DFT (r2SCAN) run on Sr2Rh2Al (Immm) finished: real relative permittivity (n² − k²) at 633 nm = 0.23, dielectric loss factor ε″ at 633 nm wavelength = 12
DFT (r2SCAN) run on full-Heusler Fe₂TiGe finished: average Bader volume of Fe = 12.2 Å³, average Bader volume of Ti = 8.8 Å³, average Bader volume of Ge = 13.9 Å³
DFT (r2SCAN) run on Y₃Mg₃RhPd₂ (P6̄2m, no. 189) finished: ωp = 3.13 eV, r.m.s. Fermi speed = 3.66 ×10⁵ m/s, ρλ = 19.9 ×10⁻¹⁶ Ω m², lowest plasma frequency ωp = 2.70 eV, maximum Drude plasma frequency = 3.85 eV, resistivity scaling figure of merit ρλ for the best axis = 11.9 ×10⁻¹⁶ Ω m²
DFT (r2SCAN) run on Zr₂ON₂ (P1, no. 1) finished: n(Zr 4d) per atom summed over filled states = 1.9, centroid of the occupied Zr 4d PDOS (E_VBM = 0) = -3.09 eV, n(O 2p) per atom summed over filled states = 4.9, centroid of the occupied O 2p PDOS (E_VBM = 0) = -3.87 eV, n(N 2p) per atom summed over filled states = 4.2, centroid of the occupied N 2p PDOS (E_VBM = 0) = -1.98 eV
r²SCAN+U run on SrCu3Rh4O12 (Im-3) finished: n(Cu 3d) per atom summed over filled states = 9.2, copper 3d band centre (filled states only, Fermi level at zero) = -3.66 eV, n(Rh 4d) per atom summed over filled states = 7.0, rhodium 4d band centre (filled states only, Fermi level at zero) = -3.45 eV, n(O 2p) per atom summed over filled states = 4.9, oxygen 2p band centre (filled states only, Fermi level at zero) = -4.00 eV
DFT (r2SCAN) run on PtAg₅Au₄ (P4/mmm, no. 123) finished: ρλ along the worst axis = 16.4 ×10⁻¹⁶ Ω m²
DFT (r2SCAN) run on K₂RhS₂ (Immm, no. 71) finished: average Bader volume of K = 20.6 Å³, average Bader volume of Rh = 22.1 Å³, average Bader volume of S = 28.6 Å³
DFT (r2SCAN) run on Sr₃Pd₈Pt (R3̄m, no. 166) finished: ρλ along the worst axis = 42.6 ×10⁻¹⁶ Ω m²
DFT (r2SCAN) run on Ca2Pt4InGe3 (P-4m2) finished: reflectance at 450 nm = 46 %, reflectance at 550 nm = 61 %, reflectance at 633 nm = 64 %, reflectance at 650 nm = 63 %
DFT (r2SCAN) run on Ba₃Am₂O₇ (I4/mmm, no. 139) finished: magnitude of the Am spin magnetic moment with spin-orbit coupling = 4.45 μB
DFT (r2SCAN) run on BiPtAlO₆ (P3̄1c, no. 163) finished: average net Bader charge per Bi atom = 2.55 e, average net Bader charge per Pt atom = 1.73 e, average net Bader charge per Al atom = 2.59 e, average net Bader charge per O atom = -1.15 e
DFT (r2SCAN) run on ScNb₅C₆ (C2/m, no. 12) finished: N(EF) = 0.29 per eV per atom